Simulation summary

crystal, space group, case, functional, remark, result
PtNi4, I4/mmm, spins ferromagnetic, LDA (VWN), -, mean density of states in a window of roughly ±0.4 eV centred on EF 1.641 states/eV per atom; degree of spin polarisation around EF -48.60 %; largest atomic spin magnetic moment 0.653 Bohr magnetons
ReRu₃, P6₃/mmc, -, LDA+SOC, doubtful, mean density of states in a window of roughly ±0.2 eV centred on EF 0.701 states/eV per atom